Fe$_{2}$OCl$_{4}$ (space group Pmmn, #59) by DFT (r2SCAN) => computed least direct gap 1.35 eV
CuMnAs (space group P4/nmm, #129) by DFT (r2SCAN) => computed least direct gap 0.82 eV